Formula; System; Theory; Remark; Segregation energy at the most stable site, relative to a substitutional site in bulk Rh (negative = favorable segregation) [eV]
F at the Σ5 (001) twist grain boundary in fcc Rh; one solute atom per 0.72 nm²; RPBE; the same calculation in r2SCAN missed its lab check; -1.26